Calculated properties

PBEsol at r2SCAN's lattice predicts that interstitial hydrogen neighboring a substitutional carbon impurity at the silicon site ($\mathrm{H_{i}}$–$\mathrm{C_{Si}}$) in low quartz (SiO$_2$) (charge -1, C1 symmetry, local vibrational mode: the highest of 6, mainly a stretch of C-H) has a harmonic wavenumber of 2828 cm-1.
PBEsol at r2SCAN's lattice gives interstitial O next to interstitial O in beta-Si3N4 [P63/m] (charge -2, C1 symmetry, local vibrational mode: the only one found about its light atoms, an asymmetric N-N-Si stretch) (remark: the defect has a further local mode, which wasn't calculated; may lie within the host's longitudinal optical band) a harmonic wavenumber of 1161 cm-1.
r2SCAN+rVV10 gives the band of the antisymmetric N-H stretch of NH2 bonded to two Mo (one mode per cell) at the reacting site after the step NH3 → NH2* + H* (NH3 dissociates at a bond to H) on clean Mo(110) surface (1.1 nm² surface cell) (remark: such values missed their lab check in r2SCAN+rVV10; the product may have lower forms) a harmonic wavenumber of 3497 cm-1, an anharmonic wavenumber (Morse estimate) of 3329 cm-1 and a harmonic wavenumber with D in place of H of 2577 cm-1.
DFT-PBEsol gives the band of the O-H stretch of hydrogen-bonded OH bonded to two Hf (2 modes per cell) at the reacting site before the step O-H* + MoO2Cl2 → O-MoO2Cl* + HCl on hydroxylated monoclinic HfO2(-111), with 2.3 terminal OH and 2.3 bridging OH per nm² (1.3 nm² cell) (remark: such values missed their lab check in r2SCAN+rVV10) a harmonic wavenumber (intensity-weighted mean) of 2684 cm-1.
DFT-PBEsol gives the band of the bend of GeH bonded to three Si (2 modes per cell) at the reacting site after the step Cl* + H* → HCl(g) (with one atom from each of two neighbouring top atoms that aren't dimerised (SiH-Cl and GeH-H); each site atom also has an outer H) on otherwise hydrogen-saturated 2×1 silicon (001) surface (2.4 nm² surface cell) (remark: the product may have lower forms) a harmonic wavenumber (intensity-weighted mean) of 542 cm-1.
r2SCAN+rVV10 gives the band of the bend of GeH bonded to four Ge (2 modes per cell) at the reacting site after the step GeH3* → GeH* + H2(g) (at two bonded surface atoms (Ge-GeH3 and Ge-H)) on Ge(110) covered with hydrogen except at the reacting site (1.4 nm² surface cell) (remark: the product may have lower forms) a harmonic wavenumber (intensity-weighted mean) of 566 cm-1 and a harmonic wavenumber with D in place of H of 406 cm-1.
ωB97X-D3(BJ) predicts that gaseous MoSCl2⁺ (doublet, cation of: dichlorosulfidomolybdenum) has a harmonic wavenumber (mode 1 of 6 in ascending order) of 84 cm-1, a harmonic wavenumber (mode 2 of 6 in ascending order) of 141 cm-1, a harmonic wavenumber (mode 3 of 6 in ascending order) of 173 cm-1, a harmonic wavenumber (mode 4 of 6 in ascending order) of 469 cm-1, a harmonic wavenumber (mode 5 of 6 in ascending order) of 520 cm-1 and a harmonic wavenumber (mode 6 of 6 in ascending order) of 665 cm-1.
RPBE at r2SCAN's lattice gives Cd on Ga's site next to interstitial H in wurtzite GaN [P63mc] (charge 0, Cs symmetry, local vibrational mode: the highest of 4, mainly a stretch of N-H) a harmonic wavenumber of 3223 cm-1.
HSE06 at r2SCAN's lattice predicts that interstitial hydrogen neighboring a substitutional boron impurity at the silicon site ($\mathrm{H_{i}}$–$\mathrm{B_{Si}}$) in 4H-SiC (4H polytype, charge 0, C3v symmetry, local vibrational mode: the 3rd highest of 3, a bend or wag of H across its bond to C, 2-fold degenerate, in a phonon gap) (remark: its lab check passed, but had no case like this) has a harmonic wavenumber (96-site cell, one k-point) of 649 cm-1.
rev-vdW-DF2 predicts that the band of the Ge-H stretch of GeH bonded to Ge and two Si (one mode per cell) at the reacting site before the step Si-H* + MoO2Cl2 → Si-MoO2Cl* + HCl on Si0.5Ge0.5(100)-(2×1), with one H on each dimer atom (1.2 nm² cell) (remark: one random arrangement of the alloy) has a harmonic wavenumber of 1973 cm-1.
ωB97X-D3(BJ) predicts that gaseous IrOCl2⁺ (singlet, cation of: dichlorooxoiridium) has a harmonic wavenumber (mode 1 of 6 in ascending order) of 139 cm-1, a harmonic wavenumber (mode 2 of 6 in ascending order) of 169 cm-1, a harmonic wavenumber (mode 3 of 6 in ascending order) of 176 cm-1, a harmonic wavenumber (mode 4 of 6 in ascending order) of 469 cm-1, a harmonic wavenumber (mode 5 of 6 in ascending order) of 484 cm-1 and a harmonic wavenumber (mode 6 of 6 in ascending order) of 1165 cm-1.
DFT-PBEsol gives the band of the antisymmetric deformation of CH3 bonded to Ru and Si (mixed with the antisymmetric deformation of CH3 bonded to Si; the higher in wavenumber of 2 such; 2 modes per cell) at the reacting site before the step Cl* + SiMe3* → SiMe3Cl (earlier: SiMe3Cl dissociates at its bond to Cl) on clean Ru(0001) surface (1.0 nm² surface cell) (remark: such values missed their lab check in r2SCAN+rVV10) a harmonic wavenumber (intensity-weighted mean) of 1365 cm-1.
ωB97X-D3(BJ) predicts that gaseous FCN⁺ (doublet, cation of: cyanogen fluoride) has a harmonic wavenumber (mode 1 of 4 in ascending order) of 419 cm-1, a harmonic wavenumber (mode 2 of 4 in ascending order) of 487 cm-1, a harmonic wavenumber (mode 3 of 4 in ascending order) of 1186 cm-1 and a harmonic wavenumber (mode 4 of 4 in ascending order) of 2234 cm-1.
ωB97X-D3(BJ) predicts that gaseous ZnF2⁺ (doublet, cation of: zinc difluoride) has a harmonic wavenumber (mode 1 of 4 in ascending order) of 79 cm-1, a harmonic wavenumber (mode 2 of 4 in ascending order) of 125 cm-1, a harmonic wavenumber (mode 3 of 4 in ascending order) of 327 cm-1 and a harmonic wavenumber (mode 4 of 4 in ascending order) of 514 cm-1.
ωB97X-D3(BJ) predicts that gaseous SeCl2 (name: selenium dichloride) has a harmonic wavenumber (mode 1 of 3 in ascending order) of 168 cm-1, a harmonic wavenumber (mode 2 of 3 in ascending order) of 433 cm-1 and a harmonic wavenumber (mode 3 of 3 in ascending order) of 452 cm-1.
RPBE at r2SCAN's lattice gives N on O's site next to Si on Al's site in alpha-Al2O3 [R-3c] (charge 0, C1 symmetry, local vibrational mode: the only one, mainly a stretch of Si-N) (remark: its lab check passed, but had no case like this) a harmonic wavenumber of 964 cm-1.
HSE06 at r2SCAN's lattice predicts that antisite zinc on the gallium sublattice neighboring a substitutional silicon impurity at the gallium site ($\mathrm{Zn_{Ga}}$–$\mathrm{Si_{Ga}}$) in InGaZnO$_4$ [P2/m] (Ga and Zn ordered in rows, charge 0, C1 symmetry, local vibrational mode: the highest of 4) (remark: its lab check passed, but had no case like this) has a harmonic wavenumber of 920 cm-1.
RPBE at r2SCAN's lattice gives interstitial hydrogen neighboring a substitutional oxygen impurity at the arsenic site ($\mathrm{H_{i}}$–$\mathrm{O_{As}}$) in zinc-blende AlAs [F$\bar{4}$3m] (charge 0, Cs symmetry, local vibrational mode: the highest of 10 found about its light atoms, mainly a stretch of Al-H) (remark: further local modes may be missing; rough, as the stretch pulls hard on its neighbours) a harmonic wavenumber (64-site cell, one k-point) of 1631 cm-1.
ωB97X-D3(BJ) gives gaseous MoOBr⁻ (triplet, anion of: bromooxomolybdenum) (remark: a ground state's spin is unsure) a harmonic wavenumber (mode 1 of 3 in ascending order) of 116 cm-1, a harmonic wavenumber (mode 2 of 3 in ascending order) of 248 cm-1 and a harmonic wavenumber (mode 3 of 3 in ascending order) of 989 cm-1.
PBEsol at r2SCAN's lattice predicts that N on O's site next to a vacancy of In in bixbyite In2O3 [Ia-3] (charge +4, C1 symmetry, local vibrational mode: the 2nd highest of 6 found about its light atoms) (remark: its lab check passed, but had no case like this; further local modes may be missing) has a harmonic wavenumber of 1290 cm-1.
ωB97X-D3(BJ) predicts that gaseous PtBr2⁺ (doublet, cation of: platinum dibromide) (remark: a ground state's spin is unsure) has a harmonic wavenumber (mode 1 of 3 in ascending order) of 49 cm-1, a harmonic wavenumber (mode 2 of 3 in ascending order) of 278 cm-1 and a harmonic wavenumber (mode 3 of 3 in ascending order) of 326 cm-1.
ωB97X-D3(BJ) gives gaseous BeBr2⁻ (doublet, anion of: beryllium dibromide) a harmonic wavenumber (mode 1 of 3 in ascending order) of 118 cm-1, a harmonic wavenumber (mode 2 of 3 in ascending order) of 433 cm-1 and a harmonic wavenumber (mode 3 of 3 in ascending order) of 604 cm-1.
HSE06 at r2SCAN's lattice gives interstitial hydrogen neighboring a substitutional silicon impurity at the zirconium site ($\mathrm{H_{i}}$–$\mathrm{Si_{Zr}}$) in monoclinic ZrO$_2$ [P2$_1$/c] (charge -1, C1 symmetry, local vibrational mode: the 3rd highest of 6) (remark: its lab check passed, but had no case like this) a harmonic wavenumber of 936 cm-1.
RPBE at r2SCAN's lattice gives a native nitrogen interstitial neighboring interstitial hydrogen ($\mathrm{N_{i}}$–$\mathrm{H_{i}}$) in wurtzite AlN [P6$_3$mc] (charge 0, C1 symmetry, local vibrational mode: the 3rd highest of 4, mainly a stretch of N-N) a harmonic wavenumber of 1090 cm-1.
ωB97X-D3(BJ) gives gaseous NiCl(OH) (name: chloro(hydroxo)nickel) a harmonic wavenumber (mode 1 of 6 in ascending order) of 114 cm-1, a harmonic wavenumber (mode 2 of 6 in ascending order) of 161 cm-1, a harmonic wavenumber (mode 3 of 6 in ascending order) of 396 cm-1, a harmonic wavenumber (mode 4 of 6 in ascending order) of 490 cm-1, a harmonic wavenumber (mode 5 of 6 in ascending order) of 764 cm-1 and a harmonic wavenumber (mode 6 of 6 in ascending order) of 3944 cm-1.
RPBE at r2SCAN's lattice predicts that interstitial hydrogen neighboring a substitutional carbon impurity at the oxygen site ($\mathrm{H_{i}}$–$\mathrm{C_{O}}$) in beta-Ga$_2$O$_3$ (charge +1, at a 3-fold site of O, C1 symmetry, local vibrational mode: the 3rd highest of 4, a bend or wag of H across its bond to O) has a harmonic wavenumber (80-site cell, one k-point) of 1308 cm-1.
r2SCAN+rVV10 gives the band of the umbrella of SiH3 bonded to Si (one mode per cell) at the reacting site after the step SiH4(g) → SiH3* + H* (at the two atoms of one dimer (bare Si and bare Si)) on clean Si0.25Ge0.75(001)-2×1 (2.5 nm² surface cell) (remark: the product may have lower forms) a harmonic wavenumber of 857 cm-1 and a harmonic wavenumber with D in place of H of 639 cm-1.
rev-vdW-DF2 gives the band of the Si-H stretch of SiH bonded to Ge and two Si (one mode per cell) at the reacting site after the step Si2H6(g) → Si2H5* + H* (at the two atoms of one dimer (bare Si and bare Si)) on clean Si0.75Ge0.25(001)-2×1 (2.4 nm² surface cell) (remark: the product may have lower forms) a harmonic wavenumber of 2069 cm-1.